compound	space group	system	functional	remark	result
ordered In1.5Ga0.5O3	R3, rhombohedral	-2.4% biaxial strain in the (0001) plane	GW (G₀W₀@PBE)	-	calculated E_g^dir 2.969 eV
cubic Cu2Te	-	at 6 GPa	PET-OMat-S (machine-learned potential)	-	lowest ω_opt(Γ) (< 0 if imaginary) 112.3 cm^-1
TaWN2	P3m1, trigonal	+1.6% biaxial strain in the (0001) plane	GGA-PBE	-	a 3.101 angstrom; unit cell dimension c 12.29 angstrom; crystal density 12.74 g/cc; average distance from each atom to its closest neighbor 1.977 angstrom; shortest W–neighbor distance in the first coordination shell 1.962 angstrom; largest W–ligand distance in the first coordination shell 2.108 angstrom
Sn4S5Se2Te	Cm, monoclinic	+2.25% biaxial strain in the (001) plane	r²SCAN	-	total energy per atom referenced to zero strain 7.350 meV per atom; ⟨σ_∥⟩ (tension positive) 1.985 GPa
Nd2O2S	P-3m1, trigonal	on the lattice of Nd2O2Se	GGA-PBEsol	-	average distance from each atom to its closest neighbor 2.476 angstrom; average distance from the S site to its 6 nearest neighbors 2.997 angstrom
HfZr2TiO8	Pm, monoclinic	-2.25% biaxial strain in the (100) plane, other dimensions held	GGA-PBEsol	-	total energy per atom referenced to zero strain 16.67 meV per atom; ⟨σ_∥⟩ (tension positive) -10.72 GPa
cubic CaHfO3	-	at 6 GPa	LDA	doubtful	reciprocal of the direction-averaged inverse hole effective mass 1.182 mₑ
hexagonal Li3P	P6_3/mmc, hexagonal	+0.5% biaxial strain in the (11-20) plane	GW (G₀W₀@PBE)	-	calculated E_g^dir 2.952 eV
RuNi2Si6	P-3m1, trigonal	-	PET-OMat-S (machine-learned potential)	without LO-TO splitting	highest-frequency Γ mode without LO–TO splitting 365 cm^-1
Mg3Zn5S7Se	P3m1, trigonal	-	PW91	doubtful: it includes the strain energy of another functional's geometry	E_form -1.05 eV/atom
YAl3N4	Cmmm, orthorhombic	-	GGA-PBE	-	lowest ω_opt(Γ) (< 0 if imaginary) 129.9 cm^-1; mean electronic dielectric constant ε_∞ 6.926
CaF2-type NiSi2	-	+2% uniaxial strain along [111]	GFN1-xTB (tight binding)	without LO-TO splitting	highest-frequency Γ mode without LO–TO splitting 199 cm^-1